an isolated aluminum adatom at a B step on Al(111) was studied in transition-state theory on PBEsol with r2SCAN+rVV10's prefactor (remark: the same calculation in r2SCAN+rVV10 missed its lab check on barriers; only a scale, as the barrier is under 3 kT), where its terrace hopping rate per path at 100 °C equals 3e+11 s⁻¹, its terrace hopping rate per path at 250 °C equals 6.1e+11 s⁻¹ and its terrace hopping rate per path at 400 °C equals 9.1e+11 s⁻¹.

N_O in low-density a-InGaZnO4 (5.53 g/cm³) (average over sites) was studied in DFT (r2SCAN) (remark: a learned potential made the glass; not checked against measurements, and a related check on crystals missed; the RPA puts such levels lower in energy), where its (+/−) CTL below the CBM equals 0.69 eV.

the gas-phase reaction Ge(NMe2)4 + H2O → Ge(NMe2)3(OH) + HNMe2 was studied in transition-state theory on r2SCAN-D4//PBE0-D3(BJ) (remark: not checked against measurements; the barrier from the reactants' complex may be much higher), where its log10 of the reaction frequency per molecule (s⁻¹) in 100 Pa of co-reactant at 200 °C equals -3.9, its log10 of the reaction frequency per molecule (s⁻¹) in 100 Pa of co-reactant at 300 °C equals -2.8 and its log10 of the reaction frequency per molecule (s⁻¹) in 100 Pa of co-reactant at 400 °C equals -1.9.

Co adsorbed on free-standing single-layer 2H-WS2 was studied in r2SCAN+rVV10, where its favored charge state with the Fermi energy at the gap centre equals 0.00 e.

Within r2SCAN+rVV10, HCl/α-cristobalite SiO2(101) with 4.9 NH2 nm⁻² (undissociated, 0.61 molecules/nm²) (remark: not checked against measurements; the surface is metastable, as it has a lower form; at best metastable, as a reacted form is lower in r2SCAN+rVV10) is found to have an adsorbate binding energy Eb (more negative = stronger binding) of -0.45 eV.

The mean line of the regular Hf atoms inside the orthorhombic Hf0.5Zr0.5O2 in a stack of orthorhombic Hf0.5Zr0.5O2(100) on amorphous Al2O3 was studied in PBEsol ΔSCF on HSE06 geometries (remark: one small model of the interface; the alloy is an ordered stand-in), where its difference of the Hf 4f binding energy from that of gaseous HfF4 (the solid's counted from the valence band maximum of orthorhombic Hf0.5Zr0.5O2, and the gas's from the vacuum level) equals -10.56 eV.

TiI4 adsorbed on clean Ru(0001) (lateral cell area 1.01 nm², under 10 Pa of gas) was studied in transition-state theory on optB88-vdW//r2SCAN+rVV10 (remark: not checked against measurements), where its log10 θeq of the intact molecule at 250 °C, neglecting reactions equals 0.0.

Within ωB97X-D3(BJ), gaseous GaMe2(SH)⁻ (doublet, anion of: dimethyl(sulfanyl)gallium) is found to have a Hirshfeld partial charge on gallium of 0.04 e, a q_Hirshfeld per Me ligand of -0.32 e, a Hirshfeld charge of the sulfanyl group of -0.39 e, a net Hirshfeld spin population at the Ga site of 0.70, a Hirshfeld spin population on each methyl ligand of 0.1 and a Hirshfeld spin population on the sulfanyl ligand of 0.09.

The reaction [C6H5N]H* + Hf(NEtMe)4 → [C6H5N]Hf(NEtMe)3* + HNEtMe (Hf(NEtMe)4 = tetrakis(ethylmethylamido)hafnium) at a full inhibitor layer of aniline (bound by aniline + OH* → C6H6N* + H2O; 4.2 per nm²) on amorphous HfO2 with 6.7 OH per nm² (1.19 nm² cell, gas at 10 Pa) was studied in transition-state theory on rev-vdW-DF2//r2SCAN+rVV10 (remark: not checked against measurements; a higher saddle may lie on the way; an unconfirmed saddle; crowded by its periodic images; one patch of a glass that a learned potential made; with estimated vibrations), where its common logarithm of the net per-site reaction rate in s⁻¹ at 150 °C, competition from other reactions ignored equals -30.2, its common logarithm of the net per-site reaction rate in s⁻¹ at 250 °C, competition from other reactions ignored equals -25.7 and its common logarithm of the net per-site reaction rate in s⁻¹ at 350 °C, competition from other reactions ignored equals -22.7.

The H_i-P_C complex in 4H-silicon carbide (4H polytype, charge state 0, point group Cs) was studied in DFT (r2SCAN), where its d_min(H–Si) at the defect equals 1.542 Å and its net spin magnetic moment equals 0 μB.

Within DFT (r2SCAN), an interstitially incorporated N2 molecule in amorphous-phase Ga2O3 (N2 molecule with both N atoms unattached to metals, charge state 0) (remark: a learned potential made the glass) is found to have a nitrogen–nitrogen bond length of 1.093 Å, a highest harmonic wavenumber of the defect with the host atoms frozen of 2420 cm⁻¹ and a Bader charge averaged over those N atoms of -0.01 e.

The reaction PH2(tBu) → PH(tBu)* + H* (opening one of the surface's Si-Si bonds; PH2(tBu) = (tert-butyl)phosphine) on Si(100)-(2×1), with one H on each dimer atom (1.18 nm² cell) was studied in ωB97M-V//r2SCAN+rVV10 (remark: r2SCAN+rVV10 missed its lab check on barriers), where its ETS − EIS, with the adsorbed state as initial state (IS) equals 1.42 eV and its ΔETS (vs. separated reactants) equals 0.98 eV.

H* on Al/Co-terminated CoAl(110) was studied in RPBE//rev-vdW-DF2 (remark: the same calculation in rev-vdW-DF2 missed its lab check), where its formation energy with H2(g) as the reference state equals -0.60 eV.

Within scalar-relativistic r2SCAN, the Br–Os pair (neutral atoms, isolated) (zero of energy at infinitely separated atoms, lowest electronic state obtained) (remark: not checked against measurements) is found to have a two-body interaction energy at 0.35 Å separation of 9071.4 eV, a two-body interaction energy at 0.4 Å separation of 6218.6 eV, a two-body interaction energy at 0.45 Å separation of 4388.7 eV, a two-body interaction energy at 0.5 Å separation of 3134.5 eV, a two-body interaction energy at 0.6 Å separation of 1639.4 eV and a two-body interaction energy at 0.7 Å separation of 922.0 eV.

Within DFT (LDA), Ti/C co-substituted wurtzite Al0.67Sc0.33N (8.33% of cation sites Ti, 8.33% of anion sites C) (cell and ions relaxed to zero stress, single Al28Sc16Ti4C4N44 SQS cell) is found to have an open-circuit longitudinal sound velocity along the c axis of 8.12 km s⁻¹.

Within G0W0 from r2SCAN + r2SCAN relaxation energies, the point defect Na_Ta in ferroelectric lithium tantalate (space group R3c) (remark: the host's gap is unsure; the carriers probably lie mostly on the host's atoms; not converged with the cell's size; not checked against measurements) is found to have a (4+/3+) CTL above the VBM of 1.70 eV and a (−/2−) CTL above the VBM of 1.31 eV.